First-principles data

We ran HSE06-D3(BJ)//r2SCAN+rVV10 on the reaction Zr(py)2* + 4 F* → Zr vacancy + ZrF4(py)2(g) (py = pyridine) at a top Zr atom (originally bonded to already come out onto the surface, 6.4 Å from its site, and has 6 F) on fluorinated m-ZrO<sub>2</sub>(-111) with 18.0 F/nm² (restructured surface, 1.33 nm² supercell) (remark: not checked against measurements; crowded by its periodic images; includes a rearrangement of the surface; the surface has many rebuilt forms, and lower ones may exist; the surface is metastable, as it has a lower form) and found that its ΔE<sub>des</sub> of the etch product is 3.94 eV.